First-principles data

- CF3COOH adsorbed on the clean Ru(0001) surface, 0.99 intact molecules per nm²: rev-vdW-DF2 shortest bond from adsorbate C to surface Ru 2.13 angstrom